First-principles data

crystal  space group  case  method  remark  result
cubic yttrium sesquioxide  -  pair made of interstitial H and interstitial H, charge 0, C1 symmetry, local vibrational mode: the highest of 6, mainly a stretch of O-H  RPBE at r2SCAN's lattice  the structure may be metastable in r2SCAN  harmonic frequency ω 3317 cm^-1
Si$_{0.5}$Ge$_{0.5}$(100), with OH on each dimer's Si and H on its Ge, on alternate sides of the row  -  band of the Si-O stretch of OH bonded to Si (2 modes per cell) at the reacting site after the step O-H* + MoO2Cl2 → O-MoO2Cl* + HCl, 1.2 nm² cell  rev-vdW-DF2  one random arrangement of the alloy; the product may have lower forms  intensity-weighted band center in the harmonic approximation 802 cm^-1
α-cristobalite SiO2(101) with 4.9 single silanols per nm²  -  band of the umbrella of CH3 bonded to Si (3 modes per cell) at the reacting site before the step O-SiMe3* + InMe3 → O-InMe2* + SiMe4 (earlier: SiMe3(NMe2) binds at O-H and loses NMe2 as HNMe2), 1.6 nm² cell  DFT (PBEsol)  such values missed their lab check in r2SCAN+rVV10  intensity-weighted band center in the harmonic approximation 1216 cm^-1
bare Ru(0001) surface  -  band of the Zn-C stretch of CH2 bonded to C and Zn (one mode per cell) at the reacting site before the step ZnEt* → Zn* + Et* (earlier: ZnEt2 dissociates at its bond to Et), 1.0 nm² cell  rev-vdW-DF2  such values missed their lab check in r2SCAN+rVV10  harmonic frequency ω 494 cm^-1
amorphous InGaZnO$_{4}$ surface with 6.9 OH groups per nm²  -  band of the Ga-O stretch of OH bonded to Ga (the higher in wavenumber of 2 such; one mode per cell) at the reacting site before the step O-H* + AlMe3 → O-AlMe2* + CH4, 1.2 nm² cell  rev-vdW-DF2  such values missed their lab check in r2SCAN+rVV10; one small patch, and a learned potential made the glass  harmonic frequency ω 641 cm^-1
β-Si3N4(0001) with 6.0 NH2 and 6.0 NH per nm²  -  band of the wag of NH2 bonded to Hf and Si (mixed with the twist of NH2 bonded to Hf and Si; the highest in wavenumber of 4 such; one mode per cell) at the reacting site after the step N-H* + HfBr4 → N-HfBr3* + HBr, 1.5 nm² cell  rev-vdW-DF2  such values missed their lab check in r2SCAN+rVV10; the product may have lower forms  harmonic frequency ω 1048 cm^-1
corundum (aluminum(III) oxide)  -  pair made of F at the O position and C at the Al position, charge +3, C1 symmetry, local vibrational mode: the highest of 3  HSE06 at r2SCAN's lattice  its lab check passed, but had no case like this  harmonic frequency ω 1446 cm^-1
β-carborundum  -  pair made of interstitial H and O at the C position, 3C polytype, charge +1, C2v symmetry, local vibrational mode: the 2nd highest of 3  HSE06 at r2SCAN's lattice  -  harmonic frequency calculated in the 90-atom host supercell with one k-point 1214 cm^-1
bixbyite diindium trioxide  -  pair made of N at the O position and Al at the In position, charge +2, C1 symmetry, local vibrational mode: the 3rd highest of 3 found about its light atoms, in a phonon gap  DFT (r2SCAN)  its lab check passed, but had no case like this  harmonic frequency ω 277 cm^-1; harmonic frequency ω with nitrogen-15 substituted for the defect's nitrogen-14 atom 276 cm^-1
zinc-blende ZnS  F-43m  N on S's site, charge -1, Td symmetry, local vibrational mode: the highest of 2, 3-fold degenerate  RPBE at r2SCAN's lattice  -  harmonic frequency calculated in the 64-atom host supercell with one k-point 554 cm^-1
bare Mo(110)  -  band of the C-H stretch of CH3 bonded to C (the higher in wavenumber of 2 such; one mode per cell) at the reacting site before the step Et* + H* → C2H6 (earlier: C2H6 dissociates at a bond to H), 1.1 nm² cell  DFT (PBEsol)  such values missed their lab check in r2SCAN+rVV10  harmonic frequency ω 2979 cm^-1
ZB gallium monoarsenide  -  interstitial N, charge +1, Cs symmetry, local vibrational mode: the highest of 3, mainly a stretch of Ga-N  RPBE at r2SCAN's lattice  the structure may be metastable in r2SCAN  harmonic frequency calculated in the 64-atom host supercell with one k-point 638 cm^-1
pristine Ge(100) in the p(2×2) asymmetric-dimer structure  -  gain peak (mostly the rock of CH3 bonded to N; the lower in wavenumber of 2 such) in the infrared difference spectrum (after less before, reacting groups only, field normal to the surface, 20 cm-1 line width) of the step Hf(NMe2)4 → Hf(NMe2)3* + NMe2*, 1.3 nm² cell  r2SCAN+rVV10  the product may have lower forms  harmonic frequency ω 1075 cm^-1
bare Cu(110) surface  -  band of the rock of CH3 bonded to N (the 3rd highest in wavenumber of 4 such; one mode per cell) at the reacting site after the step SiMe3(NMe2) → SiMe3* + NMe2*, 1.1 nm² cell  rev-vdW-DF2  such values missed their lab check in r2SCAN+rVV10; the product may have lower forms  harmonic frequency ω 1063 cm^-1
bare Ir(111) surface  -  band of the antisymmetric deformation of CH3 bonded to Al and Ir (the higher in wavenumber of 2 such; one mode per cell) at the reacting site before the step Cl* + AlMe2* → AlMe2Cl (earlier: AlMe2Cl monomer dissociates at its bond to Cl), 1.0 nm² cell  rev-vdW-DF2  such values missed their lab check in r2SCAN+rVV10  harmonic frequency ω 1421 cm^-1
tungstenite (tungsten(IV) sulfide)  No. 194  pair made of interstitial H and Cl at the S position, 2H polytype, at the measured lattice, charge 0, Cs symmetry, local vibrational mode: the 4th highest of 6, mostly of atoms other than the defect's H, in a phonon gap  DFT (r2SCAN)  its lab check passed, but had no case like this  harmonic frequency ω 264 cm^-1; harmonic wavenumber with ³⁷Cl in place of ³⁵Cl at one Cl 1.85 Å from the defect's H 259 cm^-1
AlN(10-10) with 1 ML OH atop surface Al and 1 ML H atop surface N (one per site)  -  band of the bend of OH bonded to Al and Mo (mixed with the bend of NH bonded to three Al; one mode per cell) at the reacting site after the step O-H* + MoO2Cl2 → O-MoO2Cl* + HCl, 0.9 nm² cell  rev-vdW-DF2  the product may have lower forms  harmonic frequency ω 903 cm^-1
hafnium(IV) oxide (HfO$_{2}$)  No. 29  pair made of Sr at the Hf position and C at the O position, charge +1, at a 3-fold site of O, C1 symmetry, local vibrational mode: the highest of 2  DFT (r2SCAN)  its lab check passed, but had no case like this  harmonic frequency ω 1073 cm^-1; harmonic vibrational wavenumber after ¹²C → ¹³C isotopic substitution of the defect's C 1047 cm^-1; harmonic LVM frequency with one ¹⁶O located 1.39 Å from the defect C replaced by ¹⁸O 1057 cm^-1
quartz-type germanium(IV) oxide  -  pair made of interstitial H and a Ge vacancy, charge -1, C1 symmetry, local vibrational mode: the 2nd highest of 5, a bend or wag of H across its bond to O  PBEsol at r2SCAN's lattice  -  harmonic frequency calculated in the 72-atom host supercell with one k-point 1265 cm^-1
zinc-blende indium monophosphide  No. 216  pair made of Si at the In position and O at the P position, charge 0, Cs symmetry, local vibrational mode: the highest of 8, mainly a stretch of Si-O  DFT (r2SCAN)  -  harmonic frequency ω 882 cm^-1; harmonic frequency calculated in the 64-atom host supercell with one k-point 878 cm^-1; harmonic vibrational frequency with ¹⁸O substituted for ¹⁶O at the defect O atom 851 cm^-1; harmonic LVM frequency ω with ³⁰Si instead of ²⁸Si as the defect Si atom 871 cm^-1
A-lanthanum sesquioxide  -  pair made of a La vacancy and N at the O position, charge +2, at a 4-fold site of O, C1 symmetry, local vibrational mode: the 3rd highest of 3  RPBE at r2SCAN's lattice  its lab check passed, but had no case like this  harmonic frequency ω 795 cm^-1
hafnium zirconate (HfZrO$_{4}$)  No. 7  pair made of interstitial H and Ta at the Hf position, polar orthorhombic phase, Hf and Zr in alternate (001) planes, charge -1, C1 symmetry, local vibrational mode: the 3rd highest of 3  PBEsol at r2SCAN's lattice  -  harmonic frequency ω 938 cm^-1
2H-moly disulfide  No. 194  pair made of Se at the S position and O at the S position, 2H polytype, at the measured lattice, charge 0, C1 symmetry, local vibrational mode: the 3rd highest of 4  DFT (PBEsol)  may lie within the host's longitudinal optical band  harmonic frequency ω 479 cm^-1
wurtzite gallium mononitride  No. 186  pair made of interstitial Be and B at the Ga position, charge 0, C1 but nearly Cs symmetry, local vibrational mode: the 3rd highest of 13  RPBE at r2SCAN's lattice  -  harmonic frequency ω 936 cm^-1
HfSiO4  I41/amd  B on Si's site next to Si on Hf's site, charge -1, Cs symmetry, local vibrational mode: the highest of 3, mostly of atoms other than the defect's B, in a phonon gap  DFT (r2SCAN)  its lab check passed, but had no case like this  harmonic frequency ω 846 cm^-1; harmonic frequency calculated in the 96-atom host supercell with one k-point 849 cm^-1; harmonic vibrational frequency with the defect's ¹¹B replaced by ¹⁰B 850 cm^-1; harmonic LVM frequency with one ¹⁶O located 1.57 Å from the defect B replaced by ¹⁸O 817 cm^-1
bare Rh(111)  -  band of the antisymmetric deformation of CH3 bonded to two Rh (mixed with the umbrella of CH3 bonded to two Rh; the higher in wavenumber of 2 such; one mode per cell) at the reacting site after the step AlMe3 → AlMe2* + Me*, 1.0 nm² cell  rev-vdW-DF2  such values missed their lab check in r2SCAN+rVV10; the product may have lower forms  harmonic frequency ω 1439 cm^-1
carbon (C)  No. 227  pair made of the C self-interstitial and substitutional Sn, charge -2, Cs symmetry, local vibrational mode: the highest of 6 found about its light atoms, mainly a stretch of C-C  HSE06 at r2SCAN's lattice  the defect has a further local mode, which wasn't calculated  harmonic frequency ω 1881 cm^-1
c-boron nitride  -  pair made of interstitial H and S at the N position, charge 0, C3v symmetry, local vibrational mode: the highest of 2, mainly a stretch of B-H  HSE06 at r2SCAN's lattice  -  harmonic frequency ω 2973 cm^-1
wurtzite zinc monoxide  No. 186  pair made of Si at the Zn position and Li at the Zn position, charge +1, Cs symmetry, local vibrational mode: the 2nd highest of 8 found about its light atoms, mainly a stretch of O-Si  PBEsol at r2SCAN's lattice  its lab check passed, but had no case like this; further local modes may be missing  harmonic frequency ω 793 cm^-1
Si(100)-(2×1):H with one H bonded to each Si of every dimer  -  band of the antisymmetric C-H stretch of CH3 bonded to C (the lower in wavenumber of 2 such; 4 modes per cell) at the reacting site after the step Si-H* + Ir(acac)3 → Si-Ir(acac)2* + Hacac, 1.2 nm² cell  rev-vdW-DF2  the product may have lower forms  intensity-weighted band center in the harmonic approximation 3002 cm^-1